Computed values

crystal & space group & theory & result \\
\hline
Ni$_{7}$Ge$_{4}$ & Imm2 & r2SCAN & PDOS(E$_{F}$) of nickel 3d orbitals per eV per atom of Ni 0.59; PDOS(E$_{F}$) of germanium 4s orbitals per eV per atom of Ge 0.036; PDOS(E$_{F}$) of germanium 4p orbitals per eV per atom of Ge 0.28 \\
YAg$_{4}$Al$_{8}$ & I4/mmm & r2SCAN & PDOS(E$_{F}$) of yttrium 4d orbitals per eV per atom of Y 0.62; PDOS(E$_{F}$) of silver 4d orbitals per eV per atom of Ag 0.055; PDOS(E$_{F}$) of aluminum 3p orbitals per eV per atom of Al 0.18 \\
Cr$_{4}$Ga$_{2}$CN & P$\bar{3}$m1 & r2SCAN & PDOS(E$_{F}$) of chromium 3d orbitals per eV per atom of Cr 0.82; PDOS(E$_{F}$) of gallium 4s orbitals per eV per atom of Ga 0.019; PDOS(E$_{F}$) of gallium 4p orbitals per eV per atom of Ga 0.12; PDOS(E$_{F}$) of carbon 2p orbitals per eV per atom of C 0.14; PDOS(E$_{F}$) of nitrogen 2p orbitals per eV per atom of N 0.096 \\
BaPdAuSb2 & P21/m & r²SCAN+rVV10 & PDOS(E$_{F}$) of barium 5d orbitals per eV per atom of Ba 0.26; PDOS(E$_{F}$) of palladium 4d orbitals per eV per atom of Pd 0.24; PDOS(E$_{F}$) of gold 5d orbitals per eV per atom of Au 0.12; PDOS(E$_{F}$) of antimony 5s orbitals per eV per atom of Sb 0.029; PDOS(E$_{F}$) of antimony 5p orbitals per eV per atom of Sb 0.45 \\
SrPtZnGa$_{2}$ & I$\bar{4}$m2 & r2SCAN & PDOS(E$_{F}$) of strontium 4d orbitals per eV per atom of Sr 0.51; PDOS(E$_{F}$) of platinum 5d orbitals per eV per atom of Pt 0.35; PDOS(E$_{F}$) of zinc 3d orbitals per eV per atom of Zn 0.016; PDOS(E$_{F}$) of gallium 4s orbitals per eV per atom of Ga 0.063; PDOS(E$_{F}$) of gallium 4p orbitals per eV per atom of Ga 0.53 \\
MgZrPt$_{2}$ & Fm$\bar{3}$m & r2SCAN & PDOS(E$_{F}$) of zirconium 4d orbitals per eV per atom of Zr 0.78; PDOS(E$_{F}$) of platinum 5d orbitals per eV per atom of Pt 0.30 \\
Hf$_{3}$Pd$_{4}$As$_{4}$ & Pm & r2SCAN & PDOS(E$_{F}$) of hafnium 5d orbitals per eV per atom of Hf 0.14; PDOS(E$_{F}$) of palladium 4d orbitals per eV per atom of Pd 0.051; PDOS(E$_{F}$) of arsenic 4s orbitals per eV per atom of As 0.004; PDOS(E$_{F}$) of arsenic 4p orbitals per eV per atom of As 0.051 \\
Ti$_{2}$Pd$_{4}$Pt & C2/m & r2SCAN & PDOS(E$_{F}$) of titanium 3d orbitals per eV per atom of Ti 0.74; PDOS(E$_{F}$) of palladium 4d orbitals per eV per atom of Pd 0.14; PDOS(E$_{F}$) of platinum 5d orbitals per eV per atom of Pt 0.22 \\
Ca2Au4GaAl3 & P-4m2 & r2SCAN & PDOS(E$_{F}$) of calcium 3d orbitals per eV per atom of Ca 0.42; PDOS(E$_{F}$) of gold 5d orbitals per eV per atom of Au 0.089; PDOS(E$_{F}$) of gallium 4s orbitals per eV per atom of Ga 0.037; PDOS(E$_{F}$) of gallium 4p orbitals per eV per atom of Ga 0.45; PDOS(E$_{F}$) of aluminum 3p orbitals per eV per atom of Al 0.50 \\
TaNb$_{2}$WSe$_{8}$ & Imm2 & r²SCAN+rVV10 & PDOS(E$_{F}$) of tantalum 5d orbitals per eV per atom of Ta 0.73; PDOS(E$_{F}$) of niobium 4d orbitals per eV per atom of Nb 0.27; PDOS(E$_{F}$) of tungsten 5d orbitals per eV per atom of W 0.85; PDOS(E$_{F}$) of selenium 4p orbitals per eV per atom of Se 0.074 \\
Sc$_{2}$AgGa$_{3}$ & Fmmm & r2SCAN & PDOS(E$_{F}$) of scandium 3d orbitals per eV per atom of Sc 1.05; PDOS(E$_{F}$) of silver 4d orbitals per eV per atom of Ag 0.10; PDOS(E$_{F}$) of gallium 4s orbitals per eV per atom of Ga 0.019; PDOS(E$_{F}$) of gallium 4p orbitals per eV per atom of Ga 0.28 \\
Y$_{3}$Sc$_{2}$Ag$_{3}$ & Immm & r2SCAN & PDOS(E$_{F}$) of yttrium 4d orbitals per eV per atom of Y 0.98; PDOS(E$_{F}$) of scandium 3d orbitals per eV per atom of Sc 1.30; PDOS(E$_{F}$) of silver 4d orbitals per eV per atom of Ag 0.060 \\
Ca$_{2}$AuIn$_{3}$ & Pmm2 & r2SCAN & PDOS(E$_{F}$) of calcium 3d orbitals per eV per atom of Ca 0.29; PDOS(E$_{F}$) of gold 5d orbitals per eV per atom of Au 0.052; PDOS(E$_{F}$) of indium 5s orbitals per eV per atom of In 0.020; PDOS(E$_{F}$) of indium 5p orbitals per eV per atom of In 0.36 \\
BaSr$_{8}$In$_{2}$ & C2/m & r2SCAN & PDOS(E$_{F}$) of barium 5d orbitals per eV per atom of Ba 0.93; PDOS(E$_{F}$) of strontium 4d orbitals per eV per atom of Sr 0.52; PDOS(E$_{F}$) of indium 5s orbitals per eV per atom of In 0.020; PDOS(E$_{F}$) of indium 5p orbitals per eV per atom of In 0.74 \\
Mg$_{2}$NiAu$_{4}$ & I4/mmm & r2SCAN & PDOS(E$_{F}$) of nickel 3d orbitals per eV per atom of Ni 0.66; PDOS(E$_{F}$) of gold 5d orbitals per eV per atom of Au 0.084 \\
Y2CoNiAl4 & Amm2 & r2SCAN & PDOS(E$_{F}$) of yttrium 4d orbitals per eV per atom of Y 0.80; PDOS(E$_{F}$) of cobalt 3d orbitals per eV per atom of Co 0.91; PDOS(E$_{F}$) of nickel 3d orbitals per eV per atom of Ni 0.34; PDOS(E$_{F}$) of aluminum 3p orbitals per eV per atom of Al 0.38 \\
Y2RuGeSi & C2/m & r2SCAN & PDOS(E$_{F}$) of yttrium 4d orbitals per eV per atom of Y 0.64; PDOS(E$_{F}$) of ruthenium 4d orbitals per eV per atom of Ru 0.49; PDOS(E$_{F}$) of germanium 4s orbitals per eV per atom of Ge 0.015; PDOS(E$_{F}$) of germanium 4p orbitals per eV per atom of Ge 0.18; PDOS(E$_{F}$) of silicon 3p orbitals per eV per atom of Si 0.21 \\
Ba$_{4}$Ga$_{5}$ & P6$_{3}$/mmc & r2SCAN & PDOS(E$_{F}$) of barium 5d orbitals per eV per atom of Ba 0.58; PDOS(E$_{F}$) of gallium 4s orbitals per eV per atom of Ga 0.026; PDOS(E$_{F}$) of gallium 4p orbitals per eV per atom of Ga 0.27 \\
La$_{2}$NiPt & P2$_{1}$/m & r2SCAN & PDOS(E$_{F}$) of lanthanum 5d orbitals per eV per atom of La 0.91; PDOS(E$_{F}$) of lanthanum 4f orbitals per eV per atom of La 0.091; PDOS(E$_{F}$) of nickel 3d orbitals per eV per atom of Ni 0.30; PDOS(E$_{F}$) of platinum 5d orbitals per eV per atom of Pt 0.13 \\
BaAu$_{2}$Zn$_{2}$ & I4/mmm & r2SCAN & PDOS(E$_{F}$) of barium 5d orbitals per eV per atom of Ba 0.67; PDOS(E$_{F}$) of gold 5d orbitals per eV per atom of Au 0.054; PDOS(E$_{F}$) of zinc 3d orbitals per eV per atom of Zn 0.004 \\
Ag$_{5}$Br$_{7}$ & P$\bar{1}$ & r²SCAN+rVV10 & PDOS(E$_{F}$) of silver 4d orbitals per eV per atom of Ag 0.45; PDOS(E$_{F}$) of bromine 4p orbitals per eV per atom of Br 0.63 \\
BaSrNi & C2/m & r²SCAN+rVV10 & PDOS(E$_{F}$) of barium 5d orbitals per eV per atom of Ba 0.77; PDOS(E$_{F}$) of strontium 4d orbitals per eV per atom of Sr 0.42; PDOS(E$_{F}$) of nickel 3d orbitals per eV per atom of Ni 0.38 \\
Mg$_{6}$PtAg & R$\bar{3}$m & r2SCAN & PDOS(E$_{F}$) of platinum 5d orbitals per eV per atom of Pt 0.14; PDOS(E$_{F}$) of silver 4d orbitals per eV per atom of Ag 0.021 \\
Mg$_{5}$Cu$_{3}$ & P4/mmm & r2SCAN & PDOS(E$_{F}$) of copper 3d orbitals per eV per atom of Cu 0.045 \\